First-principles data

r²SCAN+rVV10 gives the band of the Ge-O stretch of OH bonded to Ge (mixed with the Ge-O stretch of O bonded to Ge and Hf; the higher in wavenumber of 2 such; one mode per cell) at the reacting site after the step Ge-O-H* + Hf(NMe2)4 → Ge-O-Hf(NMe2)3* + HNMe2 (earlier: GeCl4 binds at O-H and loses Cl as HCl, then H2O replaces the grafted group's Cl with OH, releasing HCl (three times)) on α-cristobalite SiO2(101) with 4.9 single silanols per nm² (1.6 nm² cell) (remark: not checked against measurements; the product may have lower forms) an IR band intensity per simulation cell (electric field along the surface normal) of 38 km/mol. rev-vdW-DF2 gives the band of the scissor of BH2 bonded to Si and Sn (one mode per cell) at the reacting site after the step BH3(g) → BH2* + H* (at the two atoms of one dimer (bare Si and bare Sn)) on silicon (001) (clean, 2x1 reconstruction) (2.4 nm² cell) (remark: not checked against measurements; the product may have lower forms) an IR band intensity per simulation cell (electric field along the surface normal) of 10 km/mol. PBEsol gives the band of the In-O stretch of OH bonded to Ga and In (mixed with the skeletal bend at OH bonded to Ga and In; skeletal bend at Mo bonded to Cl and four O; one mode per cell) at the reacting site before the step O-MoO2Cl* + H2O → O-MoO2(OH)* + HCl (earlier: MoO2Cl2 binds at O-H and loses Cl as HCl) on amorphous InGaZnO4 with 6.9 OH/nm² (1.2 nm² cell) (remark: not checked against measurements; one small patch, and a learned potential made the glass; less sure, as it couples to atoms that were held) an IR band intensity per simulation cell (electric field along the surface normal) of 9.4 km/mol. r²SCAN+rVV10 predicts that the band of the C-C stretch of CH bonded to two C and Hf (the lower in wavenumber of 2 such; one mode per cell) at the reacting site after the step N-H* + HfCp(NMe2)3 → N-Hf(C5H5)(NMe2)2* + HNMe2 on β-Si3N4(0001) with surface densities of 6.0 nm⁻² for NH2 and 6.0 nm⁻² for NH (1.5 nm² cell) (remark: not checked against measurements; the product may have lower forms) has an IR band intensity per simulation cell (electric field along the surface normal) of 0.5 km/mol.